DFT (PBEsol) run on As2In5Sb3 (C2) finished: elastic Debye temperature = 208.4 K
PET-OMAD-S (machine-learned potential) run on NbTiWSi6 (P2) finished: shear modulus (Hill average) = 123.0 GPa, Young's modulus (Hill average) = 297.3 GPa, Poisson's ratio (Hill average) = 0.208, longitudinal speed of sound in a polycrystal = 7.114 km/s, transverse speed of sound in a polycrystal = 4.318 km/s, elastic Debye temperature = 592.4 K